DFT results

HSE06 on r2SCAN geometries predicts that an O atom (bonded to 2 In and 2 Zn; 2.78 Å from the defect) at an O vacancy (charge 0; the missing O was bonded to 1 In and 3 Zn; nearest metals Zn at 1.6 Å, In at 1.6 Å, Zn at 2.3 Å, Zn at 3.0 Å and Zn at 3.1 Å) in a-InGaZnO4 at a low density of 4.75 g/cm³ (remark: such values missed their lab check; a learned potential made the glass; includes a lasting rearrangement of the glass) has a quadrupole coupling C_Q of ¹⁷O of 2.42 MHz.
optB88-vdW//r2SCAN+rVV10 gives the reaction [CH3S]* + Ru(EtCp)2 → EtCp* + [CH3S]Ru(EtCp) (Ru(EtCp)2 = bis(ethylcyclopentadienyl)ruthenium) at a full inhibitor layer of methanethiol (bound by MeSH → CH3S* + ½ H2; 6.3 per nm²) on clean (0001) facet of Ru (simulation cell cross-section 1.57 nm²) (remark: not checked against measurements) a reaction energy (from the separated reactants to the separated products) of 3.51 eV.
optB88-vdW//rev-vdW-DF2 gives adsorbed layer of N atoms on Rh(211) (cell cross-section 1.07 nm^2) (remark: the surface itself rearranges; at best metastable in rev-vdW-DF2) a mean formation energy per adsorbate (16.9 per nm², against N2(g)) of 0.61 eV.
ωB97M-V//r2SCAN+rVV10 predicts that the reaction HfCl4 → HfCl3* + Cl* at a full inhibitor layer of butanethiol (bound by BuSH + OH* → C4H9S* + H2O; 3.3 per nm²) on amorphous HfO2 with 6.7×10¹⁴ OH/cm² (simulation cell cross-section 1.19 nm²) (remark: not checked against measurements; one patch of a glass that a learned potential made) has a reaction energy (from the separated reactants to the adsorbed products) of -1.09 eV.
ωB97M-V//ωB97X-D3(BJ) predicts that gaseous BH(OH2) (name: aquahydridoboron) (remark: not checked against measurements; a structure keeps a stray imaginary mode; the neutral has a lower form; more diffuse functions might bind the anion more) has an adiabatic electron affinity (the anion is in loosely held pieces) of 3.59 eV.
optB88-vdW//rev-vdW-DF2 predicts that the reaction CH3CH2CH* → CH3CH2C* + H* on Ru/Si-terminated CsCl-type RuSi(110) (remark: the same calculation in rev-vdW-DF2 missed its lab check) has an activation barrier from the adsorbed reactant of 0.20 eV.
r2SCAN+rVV10 gives NdLuO3 in its perovskite form (Pnma symmetry, no applied stress) (remark: not checked against measurements) an effective coordination number of Lu of 6, a largest displacement of Lu from its ideal site of 0.00 Å and a largest displacement of O from its ideal site of 0.78 Å.
DFT (r2SCAN) predicts that TiN (space group Fm-3m) (under a constant hydrostatic pressure of 8 GPa, in tension along [111], other stresses relaxed, stress and strain counted from the hydrostatic state) (remark: past the first instability in r2SCAN) has a true tensile stress (at 35% tensile strain) of 117.2 GPa, a true tensile stress (at 37.5% tensile strain) of 120.2 GPa, a true tensile stress (at 40% tensile strain) of 122.3 GPa, a true tensile stress (at 42.5% tensile strain) of 123.1 GPa, a true tensile stress (at 45% tensile strain) of 122.1 GPa and a true tensile stress (at 47.5% tensile strain) of 119.3 GPa.
optB88-vdW//rev-vdW-DF2 predicts that Si2H6 on Si-terminated C54 TiSi2(111) with a preadsorbed chlorine density of 10.3 × 10¹⁴ atoms/cm² (cell cross-section 1.36 nm^2) (remark: the same calculation in rev-vdW-DF2 missed its lab check on clean surfaces; the surface itself rearranges; the layer rearranges into a lower form than its reference; an adsorbed state may be short-lived; it may split as it lands; the layer has a lower arrangement that the search missed; may include a further rebuilding of the surface; it binds differently on the clean surface) has a change in adsorption energy from the clean surface (positive if weaker) of 0.11 eV.
RPBE gives hexagonal silicon carbide (SiC) (space group P63mc, #186) (4H, uniaxial tensile stress along [10-10]) (remark: the same calculation in r2SCAN missed its lab check) an ideal tensile strength (first peak of the true stress) of 47.6 GPa.
DFT (r2SCAN) gives an O atom (bonded to 2 Ga and 1 Zn; 3.09 Å from the defect) at an O vacancy (charge 0; the missing O was bonded to 2 Ga and 1 Zn; nearest metals Zn at 1.6 Å, Ga at 1.6 Å, Ga at 2.7 Å, Zn at 3.7 Å and Ga at 3.7 Å) in non-crystalline Ga-Zn oxide of metal composition Ga:Zn = 1:1 (remark: such values missed their lab check; a learned potential made the glass) a quadrupole coupling C_Q of ¹⁷O of 4.18 MHz and a field-gradient asymmetry η of 0.53.
r2SCAN+rVV10 predicts that a C atom (in C10H24MoN3; bonded to N and 3 C; one of 2 alike) of reacted Mo(NtBu)2(NMe2)2 (split into C10H24MoN3 (on Mo) and C2H6N (on Mo)) on uncovered (110) face of molybdenum (adsorbed at a surface density of 0.65 × 10¹⁴ per cm²) (remark: other products may be lower) has a bond length C-N of 1.50 Å, a shortest bond length C-C of 1.52 Å, a longest bond length C-C of 1.53 Å and a height above the adsorbate-free surface's top heavy atom of 3.1 Å.
ωB97M-V//PBE0-D3(BJ) predicts that the gas-phase reaction [Pb(NMe2)2]2 → 2 Pb(NMe2)2 (remark: not checked against measurements) has a dissociation enthalpy at 298 K of 148.8 kJ/mol, a Gibbs energy of reaction at 298 K and 1 bar of 86 kJ/mol, a Gibbs energy of reaction at 500 K and 1 bar of 43 kJ/mol and a Gibbs energy of reaction at 700 K and 1 bar of 0.0 kJ/mol.
ωB97M-V//ωB97X-D3(BJ) predicts that gaseous C2F6 (name: hexafluoroethane) has a F 2p share of the orbital emptied by vertical ionization of 75 %, a C 2p share of the orbital emptied by vertical ionization of 16 %, a C 2s share of the orbital emptied by vertical ionization of 6 % and a root-mean-square radius of the orbital emptied by vertical ionization of 1.7 Å.
rev-vdW-DF2 predicts that gaseous Zn2(C7H14NS2)4 (C7H14NS2 has SMILES CCCCCCNC(=S)[S-]) (from the crystal with space group P-1, 1 formula unit per primitive cell) has a dipole moment of 0.00 D and a mean Zn-S bond length of 2.376 Å.
DFT (PBEsol) gives Al migration by the interstitial mechanism in HfZrO4 (space group Pc) (an ordered alloy, path: the lowest for long-range travel along one line, charge +3) (remark: not checked against measurements) a migration barrier of 2.25 eV.
hybrid DFT (HSE06) gives N on the O site in orthorhombic disilicon dinitride oxide (Si2N2O) (space group Cmc21, #36) (most stable geometry for each charge state) (remark: the supercell may bias an open shell's anisotropy; not checked against measurements) a slope of the formation energy with tensile biaxial strain in the (001) plane (charge +1, Fermi level at the valence band top) of -34 meV/% and a slope of the formation energy with tensile strain under uniaxial stress along [100] (charge +1, Fermi level at the valence band top) of 11 meV/%.
r2SCAN + T-matrix and Boltzmann transport predicts that a substitutional S impurity in cubic diamond (carbon) (q = +2, defect density 1×10²⁰ cm⁻³, without phonon-carrier scattering) (remark: this method missed its lab check on dopants that give free carriers) has a lattice thermal conductivity at 200 K of 2050 W/(m K), a lattice thermal conductivity at 400 K of 721 W/(m K) and a lattice thermal conductivity at 600 K of 546 W/(m K).
DFT (r2SCAN) predicts that an O atom (bonded to 2 In and 2 Zn; 3.70 Å from the defect) at an O vacancy holding two H (charge 0; as two H on metals; the missing O was bonded to 3 In and 1 Zn; nearest metals Zn at 2.1 Å, In at 2.2 Å, In at 2.3 Å, In at 2.5 Å and Zn at 3.1 Å) in amorphous InGaZnO_x (In/Ga/Zn molar ratio 4/2/3) (remark: not checked against measurements; a learned potential made the glass; with the core hole its sign may differ) has an initial-state O 1s binding-energy shift (relative to its element's mean in the defect-free film) of -0.37 eV and an initial-state O 1s binding-energy shift (relative to the same atom without the defect) of 0.14 eV.
r2SCAN+rVV10 predicts that the band of the Hf-N stretch of N bonded to two C and Hf (mixed with the skeletal bend at N bonded to two C and Hf; one mode per cell) at the reacting site after the step O-H* + O-Hf(C5H5)(NMe2)2* → (O)2Hf(C5H5)(NMe2)* + HNMe2 (earlier: HfCp(NMe2)3 binds at O-H and loses NMe2 as HNMe2) on amorphous SiO2 with 4.1 OH per nm² (1.5 nm² cell) (remark: one small patch, and a learned potential made the glass; the product may have lower forms) has a mean length of the stretching bonds of 2.073 Å and a Cartesian force constant between the bond's two atoms (along the bond) of 13.5 eV/Å².
r2SCAN+rVV10 predicts that the reaction Ga(N2H4)* + 3 F* → Ga vacancy + GaF3(N2H4)(g) at a top Ga atom (originally bonded to 3 F and 2 O) on β-Ga2O3(010) slab with a fluorinated surface holding 11.6 F per nm² (1.37 nm^2 surface supercell) (remark: not checked against measurements; the surface is metastable, as it has a lower form) has a desorption energy of the etch product of 5.49 eV.
PBE0-D3(BJ)//ωB97X-D3(BJ) gives gaseous GaHI (name: hydridoiodogallium) (remark: not checked against measurements; probably a little low, as the bonds to iodine come out too short) a vertical electron affinity of 1.47 eV and an anion vertical detachment energy of 2.45 eV.
HSE06-D3(BJ)//r2SCAN+rVV10 predicts that the etch reaction ZrF4(s) + 2 HBr(g) → ZrF2Br2(g) + 2 HF(g) of ZrF4 bulk (space group C2/c) (remark: only r2SCAN+rVV10 has a lab check's verdict) has an overall reaction energy per atom removed of 2.52 eV.
DFT (r2SCAN) gives an interstitial O2 in amorphous InGaZnO_x (In:Ga:Zn = 5:1:3) (at a site beside a void where it rests at charge -1 as a superoxide ion, with O bonded to In at 2.46 Å, and O bonded to Zn at 2.09 Å, Zn at 2.16 Å, Fermi level at the conduction band minimum, against O2 gas) (remark: a learned potential made the glass; not checked against measurements, and a related check on crystals missed; without dispersion; one site in one model) a formation energy (charge -1) of 0.18 eV and a formation energy (charge -2) of 0.11 eV.